1. rhombohedral CsRb$_3$CaCr$_3$Br$_6$Cl$_6$ [R-3, rhombohedral]: r2SCAN+rVV10 mean atomic volume 28.2 Å3/atom